{"formula": "amorphous In-Ga oxide (In:Ga = 1:2)", "case": "O atom (neighbours In at 2.05 Å (which has 6 O), In at 2.19 Å (5 O), In at 2.21 Å (6 O); 3.93 Å from the defect) at an O vacancy holding one H (charge -1; as H on metal; the missing O was bonded to 1 In and 2 Ga; nearest metals Ga at 1.7 Å, Ga at 1.9 Å, In at 2.2 Å, In at 3.2 Å and Ga at 3.5 Å)", "xc": "r²SCAN", "remark": "such values missed their lab check; a learned potential made the glass; the structure isn't a minimum in HSE06; metals trap two of the electrons, and in HSE06 such forms are almost never as stable as charge +1", "oxygen-17 quadrupolar coupling C_Q [MHz]": 6.05, "asymmetry parameter η of the electric field gradient tensor": 0.36}
{"formula": "amorphous oxide with a metal composition of In:Ga:Zn = 2:3:1", "case": "O atom (bonded to 1 In, 2 Ga and 1 Zn; 2.68 Å from the defect) at an O vacancy holding two H (charge 0; as two H on metals; the missing O was bonded to 1 In and 2 Ga; nearest metals In at 1.9 Å, Ga at 2.0 Å, Ga at 2.5 Å, Ga at 3.2 Å and Ga at 3.6 Å)", "xc": "HSE06 on r2SCAN geometries", "remark": "such values missed their lab check; a learned potential made the glass; includes a lasting rearrangement of the glass", "oxygen-17 quadrupolar coupling C_Q [MHz]": -2.41}
{"formula": "amorphous oxide with a metal composition of In:Ga:Zn = 1:4:1", "case": "O atom (bonded to 1 In, 1 Ga and 2 Zn at 1.88 to 2.29 Å), defect-free, melt-quenched sample 3", "xc": "HSE06 on r2SCAN geometries", "remark": "such values missed their lab check; a learned potential made the glass", "oxygen-17 quadrupolar coupling C_Q [MHz]": 2.73}
{"formula": "amorphous indium gallium oxide with an atomic In:Ga ratio of 1:5", "case": "O atom (bonded to 3 Ga at 1.81 to 1.93 Å), defect-free, melt-quenched sample 4", "xc": "r²SCAN", "remark": "such values missed their lab check; a learned potential made the glass", "oxygen-17 quadrupolar coupling C_Q [MHz]": 4.25, "asymmetry parameter η of the electric field gradient tensor": 0.62}